Calculated properties

Compound & Space group & Case & Functional & Remark & Result \\
\hline
CsSe2V & C2/c & spins ferromagnetic & mBEEF & - & largest atomic spin magnetic moment 2.016 μB \\
Al5Co2NiRhRu & Amm2 & - & r2SCAN meta-GGA & - & spin polarisation near the Fermi level 28.96 %; largest atomic spin magnetic moment 0.468 μB \\
C6H3F5O3Se & P-1 & - & r²SCAN+D3(BJ) & doubtful: two programs disagree under rVV10 & b lattice parameter 5.194 Å \\
Bi2Zn & P6/mmm & - & PBEsol+SOC & - & density of states within about 0.2 eV of the Fermi energy 0.574 states/eV per atom \\